| formula | space group | system | functional | remark | result |
|---|---|---|---|---|---|
| Hf5NbN6 | C2/m | +1.5% biaxial strain in the (001) plane, other dimensions held | DFT-LDA | - | density of states within about 0.4 eV of the Fermi level 0.305 states/eV per atom |
| Hf4S5SeTe2 | P3m1 | constrained to the Mo4S5SeTe2 lattice | DFT-LDA | doubtful | density of states within about 0.4 eV of the Fermi level 0.547 states/eV per atom |
| tantalum monocarbide | P6_3mc | - | DFT (PBEsol) | - | density of states within about 0.4 eV of the Fermi level 0.420 states/eV per atom |
| Al6CoPt5 | Cmmm | - | DFT (PBEsol) | - | density of states within about 0.4 eV of the Fermi level 0.427 states/eV per atom; spin polarisation near the Fermi level -9.20 %; largest spin moment on one atom 0.708 μB |
| Ni7Hf4Ge6 | Im-3m | +0.8% [001] uniaxial strain | r2SCAN meta-GGA | - | density of states within about 0.4 eV of the Fermi level 0.723 states/eV per atom; energy relative to the unstrained cell 0.413 meV/atom; uniaxial stress, positive in tension 1.267 GPa |
| ZnMn3C | Pm-3m | treated as non-magnetic | rSCAN | - | density of states within about 0.4 eV of the Fermi level 1.415 states/eV per atom |
| Al2Mo3Ti3C4 | P3m1 | biaxially strained by +2% in the (10-10) plane, cell otherwise fixed | DFT (PBE) | - | density of states within about 0.4 eV of the Fermi level 0.470 states/eV per atom; energy relative to the unstrained cell 13.33 meV/atom; mean in-plane stress, positive in tension 8.234 GPa |
| MoW2TaS8 | Pmm2 | - | PBE+D3(BJ) | - | density of states within about 0.4 eV of the Fermi level 0.219 states/eV per atom |
| Bi2Pd3Se2 | C2/m | +3% (010) biaxial strain | r2SCAN meta-GGA | - | density of states within about 0.4 eV of the Fermi level 0.296 states/eV per atom |
| Nb2Ta2HfC5 | P-1 | ordered P-1 structure | DFT (PBE) | - | density of states within about 0.4 eV of the Fermi level 0.308 states/eV per atom |
| Ta2N2PCl | Pc | +2% biaxial strain in the (010) plane, other dimensions held | DFT (PBE) | - | density of states within about 0.4 eV of the Fermi level 0.277 states/eV per atom; energy relative to the unstrained cell 10.69 meV/atom; mean in-plane stress, positive in tension 5.761 GPa |
| molybdenum diboride | P6_3/mmc | under uniaxial strain of +2.25% in the [1-100] direction, other dimensions fixed | r2SCAN meta-GGA | - | density of states within about 0.4 eV of the Fermi level 0.275 states/eV per atom; energy relative to the unstrained cell 8.163 meV/atom; uniaxial stress, positive in tension 12.52 GPa |
| Co7Mo3Nb2W | R3m | +0.75% (11-20) biaxial strain | r2SCAN meta-GGA | - | density of states within about 0.4 eV of the Fermi level 1.019 states/eV per atom; spin polarisation near the Fermi level -24.63 %; largest spin moment on one atom 1.906 μB |
| FeAuO2 | C2/m | - | DFT-LDA | - | density of states within about 0.4 eV of the Fermi level 0.827 states/eV per atom; largest spin moment on one atom 3.103 μB |
| Zn2Sc | I4_1/amd | - | DFT (PBE) | - | density of states within about 0.4 eV of the Fermi level 0.646 states/eV per atom |
| Hg5LiO3F5 | R3m | constrained to the LiCd5O3F5 lattice | vdW-DF2 | doubtful | density of states within about 0.4 eV of the Fermi level 0.102 states/eV per atom |